Simulation summary

- gas-phase ion-pair formation e⁻ + Y(OMe)2 → Y(OMe)⁺ + OCH3⁻ + e⁻: CCSD(T)//ωB97X-D3(BJ) (remark: not checked against measurements) thermochemical threshold at 0 K 8.89 eV
- one Mo atom on free-standing monolayer 1H-MoS2 with two S vacancies, one in each face and as close as they can be, at 4% biaxial tension: rev-vdW-DF2 on r2SCAN+rVV10 geometries (remark: not checked against measurements; assumes that the spin changes freely; leaving the opening costs more) penetration barrier through the sheet from the landing site 1.08 eV, through-sheet diffusion barrier from the deepest site 1.32 eV